Compound  Symmetry  System  Functional  Remark  Result
4H-SiC (space group P6₃mc) in which Ti replaces 2.78% of the Si atoms (1.3×10²¹ cm⁻³)  -  charge-neutral periodic doping, quasicubic site bonded to 4 carbon atoms, cell fixed to the undoped r2SCAN lattice, dopant site symmetry 3m, no spin-orbit interaction  DFT-r2SCAN  not checked against measurements; another form is close in energy, and other methods may prefer it  doping-induced shift of the lowest level of the split conduction band edge -0.186 eV; unfolded spectral weight of the lowest component of the split conduction band minimum 53 %; doping-induced energy shift of the second level from the bottom of the split CB edge manifold 0.064 eV; spectral weight of the first excited sublevel of the split conduction band minimum (CBM) 21 %; ΔE on doping (3rd-lowest sublevel of the split CB edge) 0.241 eV; spectral weight of level 3 (third-lowest in energy) of the split conduction band edge 18 %
pristine Rh(111)  -  In atom (bonded to 3 Cl, and to 3 Rh of the surface) of intact adsorbed InCl3, at a coverage of 1.01/nm²  PBEsol ΔSCF on r2SCAN+rVV10 geometries  not checked against measurements; at best metastable, as a reacted form is lower  work-function-corrected In 3d5/2 binding energy shift vs. In with 3 bonded Cl neighbours in InCl3 vapour (Φ of the adsorbate-free surface added) -3.99 eV
amorphous In-Ga-Zn oxide (In:Ga:Zn = 1:1:4)  -  O atom (bonded to 1 Ga and 3 Zn; 3.09 Å from the defect) at an O vacancy holding two H (charge +2; as one H on metal and a hydroxyl; the missing O was bonded to 1 In, 1 Ga and 2 Zn; nearest metals Ga at 1.9 Å, Zn at 2.0 Å, In at 2.6 Å, Ga at 3.3 Å and Zn at 3.5 Å)  LAK on r2SCAN geometries  such values missed their lab check; a learned potential made the glass; the structure isn't a minimum in HSE06  ¹⁷O QCC (C_Q) 2.89 MHz
C on Si's site near the interface of nitrided SiO2 on the polar faces of 4H-SiC  -  0.9 Å into the amorphous SiO2 from interface 2, the C face, (000-1), of 4H-SiC against nitrided SiO2, at a site bonded to 1 C + 3 O, Fermi level at the VBM of 4H-SiC, against graphite and Si  DFT-r2SCAN  one site in one model; includes a wider rearrangement of the stack; not checked against measurements  formation energy of the defect with charge q = 0 5.05 eV
reaction Ru(Me-amd)2(CO)2* → Ru(CH3NC(CH3)NCH2)(Me-amd)(CO)2* + H* on Ru(0001) precovered with 12.6 Si per nm²  -  1.59 nm² cell, Me-amd: N,N'-dimethylacetamidinate  RPBE//rev-vdW-DF2  the layer has a lower arrangement that the search missed; the surface itself rearranges; the search may have missed a lower arrangement of the layer; the clean surface was searched harder than the layer; it binds differently on the clean surface; the clean surface's cell may differ in width  ΔΔE_TS (covered − clean, each vs. gas phase) 1.16 eV
Ni2Al3  No. 164  bound Cl–vacancy pair, with the vacancy on the Ni site,, Cl adjacent to 4 Al  DFT-r2SCAN  -  smallest ħω of the three localized Cl modes in a rigid host lattice 17 meV; intermediate ħω of the three localized Cl modes in a rigid host lattice 17 meV; energy of the highest of the three local vibrational modes of Cl in a frozen host lattice 44 meV
SiO2  P41212  α-cristobalite structure, in shear on (010) along [100], other stresses relaxed  DFT-r2SCAN  this method missed its lab check; in r2SCAN an instability sets in before the peak  τ_ideal/G 0.610
Ge(100)-(2×1), with one OH and one H on each dimer, and every OH on the same side of the row  -  reaction O-H* + SiH2Cl2 → O-SiH2Cl* + HCl (first ligand exchange), 1.28 nm² cell  transition-state theory on r2SCAN+rVV10  this method missed its lab check on barriers  log10 k (s⁻¹) for barrier crossing from the adsorbed state, 300 °C 10.7; log10 k (s⁻¹) for barrier crossing from the adsorbed state, 400 °C 11.0
Al(C2H5)I2 adsorbed on Al/Cu-terminated θ-CuAl2(101)  -  -  RPBE//rev-vdW-DF2  the same calculation in rev-vdW-DF2 missed its lab check; some starts fell apart, so it may be short-lived  adsorption energy (negative values indicate binding) -0.77 eV; formation energy (reference phases: Al(s), CH4(g), HI(g), H2(g)) -1.09 eV
post-reaction complex of the gas-phase protolysis ScH2Br + H2 → ScH3 + HBr  -  singlet state  ωB97X-D3(BJ)  -  r_H–Br (bond formed during the reaction) 1.43 angstrom; Mayer bond order of the new H–Br bond made by the reaction 0.96
Si-O bond-breaking reaction between the SiON model cluster Si(NH2)2(OH)-OSiH3 and water in aqueous solution  -  3 further explicit waters, in pure water, a second alternative to the lowest path found, associative path  r2SCAN-D4/SMD//B3LYP-D4  this method missed its lab check  activation free energy at 25 °C (largest rise from the reactants or any earlier minimum) 64.6 kJ/mol
amorphous indium-gallium oxide (1:2 In:Ga)  -  O atom (bonded to 1 In and 2 Ga at 1.83 to 2.09 Å), defect-free quenched configuration #4  DFT-r2SCAN  such values missed their lab check; a learned potential made the glass  ¹⁷O QCC (C_Q) 4.85 MHz; asymmetry parameter η of the electric field gradient tensor 0.22
amorphous In-Zn oxide (In:Zn = 2:1)  -  O atom (bonded to 2 In and 2 Zn; 3.82 Å from the defect) at interstitial H (charge -1; as a hydroxyl; nearest metals Zn at 2.3 Å, In at 2.5 Å, In at 2.7 Å, In at 2.8 Å and In at 2.9 Å)  HSE06 on r2SCAN geometries  such values missed their lab check; a learned potential made the glass; it may ionize in a larger cell; metals trap two of the electrons, and in HSE06 such forms are almost never as stable as charge +1  ¹⁷O QCC (C_Q) -2.73 MHz
H2S-covered zinc-blende ZnS(110) (one molecule per topmost Zn, degree of dissociation into SH and H equal to 1/3)  -  band of the Zn-S stretch of SH bonded to Hf and Zn (mixed with the antisymmetric Hf-Cl stretch of Cl bonded to Hf; 2 modes per cell) at the reacting site after the step S-H* + HfCl4 → S-HfCl3* + HCl, lateral cell size 1.2 nm²  r2SCAN+rVV10  the product may have lower forms  mean bond length ⟨r⟩ of the stretching bonds 2.313 angstrom; longitudinal Cartesian force constant between the bonded atoms 4.9 eV/Å²; relative weight of the specified vibration in the band 53 %
amorphous indium-zinc oxide (1:2 In:Zn)  -  nearest metal to an H on metal at interstitial H (charge -1)  HSE06 ΔSCF on r2SCAN geometries  not checked against measurements; a learned potential made the glass; without the cell's charged background, about 0.2 eV higher per unit of positive charge; some sites may ionize in a larger cell; some sites aren't minima in HSE06; some sites include a lasting rearrangement of the glass; most sites probably have a lower form  site-averaged Zn 2p CLS (24 Zn sites, site BE minus mean Zn BE in the defect-free film) 0.01 eV; lowest Zn 2p chemical shift from the mean zinc binding energy in the defect-free film (24 sites where the atom is zinc) -0.44 eV; highest Zn 2p core-level shift among 24 Zn sites, relative to the mean Zn 2p binding energy of the defect-free film 0.43 eV; Zn 2p core-level binding energy shift relative to the Zn average in the defect-free film, averaged over the 15 sites bonded to 3 O and 1 H 0.07 eV; Zn 2p core-level binding energy shift relative to the Zn average in the defect-free film, averaged over the 9 sites bonded to 4 O and 1 H -0.08 eV
gas-phase oxidative addition CuCp + CH3CH2I → Cu(C2H5)CpI  -  -  transition-state theory with Eckart tunneling on PBE0-D3(BJ)//ωB97X-D3(BJ)  the same calculation in ωB97M-V missed its lab check on rates; overstated, as the saddle lies below the reactants; may be far slower at low pressure; backside and radical paths weren't searched  common logarithm of the high-pressure limiting rate coefficient in cm³ molecule⁻¹ s⁻¹ at 100 °C -9.6; common logarithm of the high-pressure limiting rate coefficient in cm³ molecule⁻¹ s⁻¹ at 200 °C -9.6; common logarithm of the high-pressure limiting rate coefficient in cm³ molecule⁻¹ s⁻¹ at 300 °C -9.9; common logarithm of the high-pressure limiting rate coefficient in cm³ molecule⁻¹ s⁻¹ at 400 °C -10.4
the reactant complex of the gas-phase oxidative addition NbHCp2 + Si2H6 → NbH(SiH3)2Cp2  -  triplet  ωB97X-D3(BJ)  -  molar entropy at 298 K and 1 bar referenced to the isolated reactants -140.4 J/(mol K); Hirshfeld group charge Q of the atoms originating from the first reactant 0.06 e; net spin population on the first reactant fragment 1.93
otherwise unpassivated InP(110) surface  -  reaction C2H5* → C2H5(g) (desorption of a radical) at a surface In atom, next to an unterminated P atom, 1.47 nm² supercell  r2SCAN+rVV10  not checked against measurements  desorption energy (E_des) 0.80 eV
amorphous InGaZnO4 with 6.9 OH per nm²  -  loss peak (mostly the O-H stretch of weakly hydrogen-bonded OH bonded to two Zn) in the infrared difference spectrum (after less before, reacting groups only, field normal to the surface, 20 cm-1 line width) of the step O-HfCl3* + H2O → O-HfCl2(OH)* + HCl (earlier: HfCl4 binds at O-H and loses Cl as HCl), 1.2 nm² cell  r2SCAN+rVV10  such values missed their lab check in r2SCAN+rVV10; one small patch, and a learned potential made the glass; other bonds also changed, which the equation doesn't show; the product may have lower forms  ω_harm 3725 cm⁻¹
BN  F-43m  Be on B's site next to a vacancy of N, in its lowest form at each charge  DD-r2SCAN  not checked against measurements  relaxation volume in charge state 0 0.5 Å³; slope of the defect formation energy versus biaxial strain in the (001) plane (tensile positive) for charge state 0 -19 meV/%; minimum ∂E_form/∂ε over orientations, uniaxial tension along [110] with lateral relaxation, charge state 0 -24 meV/%; dE_f/dε for uniaxial stress ∥ [110] (ε > 0 in tension, q = 0, max. over orientations) 5 meV/%
acac(ads) + CH3CH2OH(ads) → Hacac(ads) + CH3CH2O(ads) on Pt(111)  -  Hacac: acetylacetone (enol), acac: acetylacetonate  RPBE//rev-vdW-DF2  the top lies below the separated reactants or products  reaction barrier referenced to the separately adsorbed reactants 0.35 eV
HfZrO4  No. 7  substitutional Sr impurity at the Hf site (SrHf), 0 charge state, polar o-phase, Hf and Zr ordered on alternate (001) planes  DFT-r2SCAN  -  Bader atomic charge at a single O site (distance to defect centre: 3.4 Å) -1.31 e; Bader atomic charge at a single O site (distance to defect centre: 3.5 Å) -1.32 e; mean Bader charge on 4 Zr atoms at 3.6 Å from the defect centre 2.67 e; Bader atomic charge at a single Hf site (distance to defect centre: 3.6 Å) 2.66 e; Bader atomic charge at a single Hf site (distance to defect centre: 3.7 Å) 2.63 e; Bader atomic charge at a single O site (distance to defect centre: 4.1 Å) -0.75 e
Cu  Fm-3m  Ni-P pair (Ni on Cu's site and P on Cu's site), 108-site supercell, 3.61 Å apart, on lattice sites 3.57 Å apart, sharing 4 host neighbours  DFT-r2SCAN  this method missed its lab check on indium's pairs in Cu and Ag; may not be converged with the k-mesh  pair binding energy (positive when binding is favorable) -0.033 eV
amorphous In2O3  -  O atom (of a hydroxyl; neighbours In at 2.15 Å (which has 5 O), In at 2.17 Å (5 O), In at 2.52 Å (6 O); H at 0.989 Å; 0.99 Å from the defect) at an O vacancy holding two H (charge +2; as one H on metal and a hydroxyl; the missing O was bonded to 4 In; nearest metals In at 2.0 Å, In at 2.3 Å, In at 2.4 Å, In at 2.9 Å and In at 4.0 Å)  HSE06 on r2SCAN geometries  such values missed their lab check; a learned potential made the glass; the sign means little, as η is near 1  ¹⁷O QCC (C_Q) 4.75 MHz; asymmetry parameter η of the electric field gradient tensor 0.73
diamond cubic Si  Fd-3m  C on Si's site next to S on Si's site, net spin 1 μB at charge +1 and 0 μB at charge 0  DD-r2SCAN + one-dimensional multiphonon theory with HSE06 coupling  from an extrapolated curve; other routes probably dominate; such values missed their lab check badly, and real capture can be far faster  direct NMP hole capture cross section, 300 K, charge state 0 1.1e-16 cm²
gas-phase dissociative ionization e⁻ + LaH(NEtMe)2 → La(NEtMe)2⁺ (rearranged) + H + 2 e⁻  -  -  PBE0-D3(BJ)//ωB97X-D3(BJ)  not checked against measurements  thermochemical reaction threshold ΔE(0 K) 7.26 eV
wurtzite AlN  P63mc  Ge on Al's site next to a vacancy of N, net spin 0 μB at charge -2 and 1 μB at charge -3  HISS  such values missed their lab check  vertical transition energy for radiative electron capture, initial charge state -2 0.25 eV; vertical photoionization energy for electron emission from charge state -3 2.28 eV; vertical optical emission energy, defect to valence band, charge -3 before capture 4.34 eV; vertical optical ionization energy, hole to the valence band, initial charge state -2 6.36 eV
HfO2(-111) (monoclinic, hydroxylated, 2.3 terminal OH nm⁻² + 2.3 bridging OH nm⁻²)  -  surface Hf atom (bonded to 6 O, and to O of the adsorbate; 1.9 Å below the adsorbate-free surface's top heavy atom; one of 2 alike) beside the adsorbed product of the step Cr(CO)6 → Cr(CO)5* + CO, at a coverage of 0.76/nm²  r2SCAN+rVV10  the product may have lower forms  shortest Hf–O bond length 2.00 angstrom; maximum bond distance r_max(Hf–O) 2.25 angstrom; interatomic distance of the Hf-O bond (substrate to adsorbate) 2.52 angstrom
GaN (P63mc) at a doping level of 1.2×10²¹ cm⁻³ (2.78% substitution of Ga by Al)  -  regularly spaced neutral dopants, constrained to the pristine r2SCAN cell, no SO coupling  HSE06 on r2SCAN geometries  not checked against measurements  no. of free carriers per dopant (host conduction or valence band) 0.00; computed undoped band-gap energy Eg0 3.199 eV; computed energy gap between the highest occupied and lowest unoccupied bands of the doped cell on the k-point mesh 3.240 eV
the reaction H2O* + Cl* → HCl* + OH* on Al/Ru-terminated RuAl(110)  -  -  RPBE//rev-vdW-DF2  -  reaction barrier referenced to the separately adsorbed reactants 1.06 eV
an extra P atom in amorphous Ru80P20  -  relaxed from the largest voids, mean over sites  DFT-r2SCAN  this method missed its lab check; a learned potential made the glass; some hops don't start from their lowest state; other atoms move most in some hops; single hops understate the barrier to diffusion  lowest barrier for a single hop 0.85 eV
gaseous SnCl4(NCMe)  -  name: (acetonitrile)tetrachlorotin  G0W0@ωB97X-D3(BJ)//ωB97X-D3(BJ)  -  IE of occupied level 1, numbered from the top with degenerate levels merged 11.2 eV